Cr₂WMoN₄ (P3m1) by PBEsol (remark: doubtful) → density of states within about 0.4 eV of the Fermi level 0.582 states/eV per atom
W4GeSi7 (Pm), +0.8% biaxial strain in the (001) plane by PBEsol → density of states within about 0.4 eV of the Fermi level 0.155 states/eV per atom
Zr₁₀AlPb₆Sn (P3̄1m), +1.5% axial strain in the [112̄0] direction by r2SCAN → density of states within about 0.4 eV of the Fermi level 0.574 states/eV per atom, energy relative to the unstrained cell 2.544 meV/atom, uniaxial stress, positive in tension 2.381 GPa
Ir₂CoNi₅Si₈ (Pm), pressurized to 6 GPa by PBE → density of states within about 0.4 eV of the Fermi level 0.316 states/eV per atom
beta-pyrochlore CsOs₂O₆, under biaxial strain of -1.5% in the (001) plane by PBEsol → density of states within about 0.4 eV of the Fermi level 0.580 states/eV per atom, energy relative to the unstrained cell 5.771 meV/atom, mean in-plane stress, positive in tension -4.177 GPa
ordered Ta₀.₅Nb₀.₅C (R3̄m) by PBEsol → density of states within about 0.4 eV of the Fermi level 0.330 states/eV per atom
Pt2Re2S7Se (P3m1) by PBE → density of states within about 0.4 eV of the Fermi level 0.742 states/eV per atom, spin polarisation near the Fermi level 1.55 %, largest spin moment on one atom 0.226 μB
NiMn (Amm2) by r²SCAN+rVV10 → density of states within about 0.4 eV of the Fermi level 0.880 states/eV per atom, largest spin moment on one atom 3.243 μB